Q: What does MACE-MPA-0 (machine-learned potential) give for an Al$_3$Au$_2$RhZrHf$_2$(0 1 0) slab (Amm2) (5.8 Å slab)?
A: The E$_{surf}$ is 1.77 J/m^2.

Q: What does DFT-LDA give for the (010) surface of Rb2HOCl (P21/m) (8.8 Å film) (remark: doubtful: it includes the strain energy of another functional's geometry)?
A: The E$_{surf}$ is 0.43 J/m^2.

Q: What does DFT (PBEsol) give for a PdHf$_2$Si$_2$(1 0 0) slab (C2/m) (4.5 Å slab)?
A: The E$_{surf}$ is 2.30 J/m^2.

Task: estimate the PET-OMat-S (machine-learned potential) result for a GaKH$_2$(0 0 1) slab (Cmcm) (9.0 Å slab).
Answer: E$_{surf}$ 0.45 J/m^2

Task: estimate the MACE-MPA-0 (machine-learned potential) result for an InNiY$_2$(1 1 0) slab (P4/mmm) (12.0 Å slab).
Answer: E$_{surf}$ 0.92 J/m^2

Task: estimate the DFT (PBEsol) result for the (110) surface of Ca3Co4Ga2 (C2/m) (7.6 Å film).
Answer: E$_{surf}$ 1.37 J/m^2

Task: estimate the PET-MAD-S 1.6 (machine-learned potential) result for a Ru$_5$WSc$_4$(1 1 0) slab (P4/mmm) (4.4 Å slab).
Answer: E$_{surf}$ 2.17 J/m^2

Q: What does DFT (PBEsol) give for a FeCaO$_2$Cl(1 0 0) slab (C2/m) (4.7 Å slab) (remark: not the ground state)?
A: The E$_{surf}$ is 0.51 J/m^2.

Q: What does DFT-LDA give for the (100) surface of Si2C (I-4m2) (4.9 Å film) (remark: doubtful: it includes the strain energy of another functional's geometry)?
A: The E$_{surf}$ is 2.04 J/m^2.

Task: estimate the SevenNet-0 (machine-learned potential) result for a Ga$_2$MoTi$_3$(1 1 0) slab (P4/mmm) (11.3 Å slab).
Answer: E$_{surf}$ 1.57 J/m^2

Q: What does DFT (PBEsol) give for the (100) surface of SrMnGe (P4/nmm) (7.9 Å film)?
A: The E$_{surf}$ is 0.92 J/m^2.

Q: What does mBEEF give for an In$_5$P$_2$As$_2$Sb(0 1 0) slab (Cm) (8.6 Å slab) (remark: doubtful: it includes the strain energy of another functional's geometry)?
A: The E$_{surf}$ is 0.51 J/m^2.

Q: What does HSE03 give for a MoNb$_{11}$(0 1 0) slab (Cmmm) (6.9 Å slab) (remark: doubtful: it includes the strain energy of another functional's geometry)?
A: The E$_{surf}$ is 2.32 J/m^2.

Task: estimate the HSE06 hybrid DFT result for the (11-20) surface of CoNi2InSb (P-6m2) (6.2 Å film) (remark: doubtful: it includes the strain energy of another functional's geometry).
Answer: E$_{surf}$ 1.25 J/m^2

Q: What does mBEEF give for the (110) surface of HfH2Se2 (C2/m) (13.2 Å film) (remark: doubtful: it includes the strain energy of another functional's geometry)?
A: The E$_{surf}$ is 0.30 J/m^2.

Q: What does DFT (PBEsol) give for the (100) surface of SrLa2Sn2 (P4/mbm) (9.0 Å film)?
A: The E$_{surf}$ is 0.99 J/m^2.

Q: What does r2SCAN+SOC give for a MoPt2-type Pt$_2$W(0 1 0) slab (5.9 Å slab)?
A: The E$_{surf}$ is 3.18 J/m^2.

Task: estimate the r2SCAN+rVV10 result for a SnSr$_2$S$_3$(0 0 1) slab (C2/c) (11.9 Å slab).
Answer: E$_{surf}$ 0.58 J/m^2

Q: What does DFT (PBEsol) give for a Nb$_3$N(1 0 0) slab (Pnma) (11.0 Å slab)?
A: The E$_{surf}$ is 2.59 J/m^2.

Q: What does r2SCAN meta-GGA give for a CdCu$_2$GeSTe$_3$(0 1 0) slab (Cm) (12.7 Å slab)?
A: The E$_{surf}$ is 0.46 J/m^2.

Task: estimate the HSE06 hybrid DFT result for a Sc$_6$S$_5$(1 1 0) slab (C2/m) (15.5 Å slab) (remark: doubtful: it includes the strain energy of another functional's geometry).
Answer: E$_{surf}$ 1.16 J/m^2

Task: estimate the r2SCAN+SOC result for a BiAgSrBa(1 1 0) slab (F$\bar{4}$3m) (5.7 Å slab) (remark: doubtful: it includes the strain energy of another functional's geometry).
Answer: E$_{surf}$ 0.48 J/m^2

Q: What does HISS give for a Cu$_2$NiBa(11$\bar{2}$0) slab (R$\bar{3}$m) (8.3 Å slab) (remark: doubtful: it includes the strain energy of another functional's geometry)?
A: The E$_{surf}$ is 0.82 J/m^2.

Q: What does WC give for an AlIrTiMg(1 1 0) slab (F$\bar{4}$3m) (4.4 Å slab) (remark: doubtful: it includes the strain energy of another functional's geometry)?
A: The E$_{surf}$ is 1.73 J/m^2.

Task: estimate the DFT (PBEsol) result for the (100) surface of Pt4Pd3 (Immm) (6.9 Å film).
Answer: E$_{surf}$ 2.17 J/m^2

Q: What does r2SCAN+SOC give for an InPdPtY(1 1 0) slab (F$\bar{4}$3m) (11.8 Å slab)?
A: The E$_{surf}$ is 1.09 J/m^2.

Q: What does PET-OMAD-S (machine-learned potential) give for a CdBeSSe(11$\bar{2}$0) slab (P3m1) (5.7 Å slab)?
A: The E$_{surf}$ is 0.18 J/m^2.

Q: What does MACE-MPA-0 (machine-learned potential) give for a SnPbSSe(11$\bar{2}$0) slab (R3m) (10.5 Å slab) (remark: doubtful: the cells may differ in a second way, such as a distortion that only some of them made, so their differences needn't come from the stated change)?
A: The E$_{surf}$ is 0.27 J/m^2.

Q: What does HSEsol give for a Ni$_5$Mn(0 1 0) slab (Cmmm) (20.9 Å slab) (remark: doubtful: it includes the strain energy of another functional's geometry)?
A: The E$_{surf}$ is 2.52 J/m^2.

Task: estimate the r2SCAN meta-GGA result for an AgCa$_2$(1 0 0) slab (I4/mmm) (3.7 Å slab).
Answer: E$_{surf}$ 0.74 J/m^2

Task: estimate the BEEF-vdW result for a Cu$_2$O(1 0 1) slab (P4$_3$2$_1$2) (7.0 Å slab) (remark: doubtful: it includes the strain energy of another functional's geometry).
Answer: E$_{surf}$ 0.26 J/m^2

Task: estimate the HSE06 hybrid DFT result for a Sn$_2$InCu(1 1 0) slab (P4/mmm) (11.3 Å slab) (remark: doubtful: it includes the strain energy of another functional's geometry).
Answer: E$_{surf}$ 0.36 J/m^2